With HSE06, we obtain for spinel cadmium indate a theoretical band-gap energy of 2.54 eV. With r2SCAN, we obtain for NaLi2BiI6 (R3, No. 146) (+1.5% biaxial strain in the (0001) plane) a theoretical band-gap energy of 3.02 eV. With OFR2, we obtain for ZrNb3Ti4Ge4 (Amm2, No. 38) a theoretical band-gap energy of 0.00 eV. With TASK, we obtain for ordered MgAs0.5P3.5 (P1, No. 1) (+1% biaxial strain in the (001) plane) a theoretical band-gap energy of 1.03 eV.